Calculated properties

HSE06-D3(BJ)//r²SCAN+rVV10 run on β-Si3N4(0001) surface with 6.0 OH groups and 6.0 NH groups per nm², etch step (*N)2(*NH)SiF + HF(g) → (*N)(*NH)SiF2 + *NH (HF breaking the Si-N back bond (to *N), with a neighbouring group of the surface as the proton's relay), simulation cell of 1.50 nm² (remark: one edge is a state of the slab's back; the surface is metastable, as it has a lower form) finished: theoretical electronic band gap of the thin slab prior to the step, with surface states included = 5.01 eV, highest occupied orbital energy of the initial slab on the absolute vacuum scale = -7.21 eV, vacuum-aligned LUMO level of the starting slab = -2.20 eV, theoretical thin-slab band gap including surface states with the products adsorbed = 5.01 eV
HSE06-D3(BJ)//r²SCAN+rVV10 run on Si(110), with one H on each top Si atom, etch step (*Si)(*SiH)2Si(OCH3) + HCl(g) → (*Si)(*SiH)SiCl(OCH3) + *SiH2 (HCl breaking the Si-Si chain bond), 1.25 nm² cell (remark: its k-points omit Γ, so the gap may be too wide) finished: theoretical electronic band gap of the thin slab prior to the step, with surface states included = 2.52 eV, highest occupied orbital energy of the initial slab on the absolute vacuum scale = -5.30 eV, vacuum-aligned LUMO level of the starting slab = -2.78 eV, theoretical energy gap E_g of the thin slab with its surface states at the transition state = 2.45 eV, theoretical thin-slab band gap including surface states with the products adsorbed = 2.49 eV
r²SCAN+rVV10 run on pristine AlN(10-10), etch step CCl4(g) → CCl3 (on 2 Al) + Cl (on 1 Al), where the CCl3 is held only through its Cl, with no bond from its C to the surface (CCl4 breaking its C-Cl bond), simulation cell of 0.93 nm² finished: theoretical electronic band gap of the thin slab prior to the step, with surface states included = 3.12 eV, theoretical energy gap E_g of the thin slab with its surface states at the transition state = 0.45 eV
HSE06-D3(BJ)//r²SCAN+rVV10 run on (2×1)-reconstructed Si0.5Ge0.5(100) surface with each dimer atom terminated by one hydrogen atom, etch step (*Ge)(*GeH)(*Si)SiH → the surface without it + SiH2(g) (SiH2 leaving, with its neighbour's H), at the Si that starts bonded to H at 1.49, Si at 2.36, Ge at 2.40 and Ge at 2.45 Å, whose 2.40 Å bond breaks, whose 2.36 Å bond breaks, whose 2.45 Å bond breaks, 1.22 nm² cell (remark: its k-points omit Γ, so the gap may be too wide; one random arrangement of the alloy; the saddle covers only part of the step) finished: theoretical energy gap E_g of the thin slab with its surface states at the transition state = 2.06 eV
HSE06-D3(BJ)//r²SCAN+rVV10 run on hydroxylated α-cristobalite SiO2(101) (single silanols, 4.9 OH/nm²), reaction O-H* + SiMe(NMe2)3 → O-SiMe(NMe2)2* + HNMe2 (first ligand exchange), in-plane supercell area of 1.63 nm² finished: theoretical thin-slab band gap with surface states for the starting surface = 7.75 eV, top of the slab's occupied states referenced to vacuum before the step = -9.20 eV, E_LUMO − E_vac of the slab before reaction = -1.44 eV, theoretical energy gap of the reacted thin slab including surface states once any gaseous product has left = 4.80 eV, post-reaction HOMO level of the slab relative to E_vac (any gaseous by-product removed) = -5.95 eV, slab LUMO energy relative to vacuum after the reaction step (any gaseous product removed) = -1.14 eV
r²SCAN+rVV10 run on Ge(100)-(2×1) fully covered by OH–Ge–Ge–H dimers, all oriented the same way within the row, etch step (*Ge)2(*GeH)Ge(OH) + HF(g) + H2O(g) → (*Ge)2GeF(OH) + *GeH2 + H2O(g) (HF breaking the Ge-Ge dimer bond, with H2O as the proton's relay), at the Ge that loses its 2.51 Å bond, starting from O at 1.80 Å and Ge at 2.44, 2.45, 2.51 Å, 1.28 nm² surface cell (remark: its k-points omit Γ, so the gap may be too wide) finished: theoretical electronic band gap of the thin slab prior to the step, with surface states included = 1.40 eV, theoretical energy gap E_g of the thin slab with its surface states at the transition state = 1.27 eV, theoretical thin-slab E_gap incl. surface states after reaction and desorption of any volatile product = 1.49 eV
HSE06-D3(BJ)//r²SCAN+rVV10 run on a-Al2O3 (7.2 F/nm²), etch step HBr(g) → Br (on 1 Al) + H (on 1 O), with the surface's O-Al and O-Al parted (HBr splitting its H-Br bond, starting over Al and O), simulation cell of 1.11 nm² (remark: one patch of a glass that a learned potential made; the surface is metastable, as it has a lower form) finished: theoretical electronic band gap of the thin slab prior to the step, with surface states included = 5.53 eV, highest occupied orbital energy of the initial slab on the absolute vacuum scale = -9.28 eV, vacuum-aligned LUMO level of the starting slab = -3.74 eV, theoretical energy gap E_g of the thin slab with its surface states at the transition state = 5.31 eV